Simulation summary

amorphous InGaZnO4 quenched at 270 K/ps, O atom (neighbours Ga at 1.90 Å (which has 5 O), Ga at 2.00 Å (5 O), In at 2.16 Å (4 O); 3.54 Å from the defect) at an O vacancy holding one H (charge 0; as H on metal; the missing O was bonded to 2 In and 1 Ga; nearest metals In at 2.0 Å, Zn at 2.2 Å, Zn at 2.6 Å, Zn at 2.7 Å and Ga at 2.9 Å) / LAK on r²SCAN geometries (remark: not checked against measurements; a learned potential made the glass; it may ionize in a larger cell) / ¹⁷O isotropic hfcc: -68.4 MHz / principal ¹⁷O HFCC (smallest in magnitude): -57.9 MHz / intermediate-magnitude ¹⁷O A-tensor principal component: -58.0 MHz / ¹⁷O hyperfine tensor eigenvalue of greatest magnitude: -89.3 MHz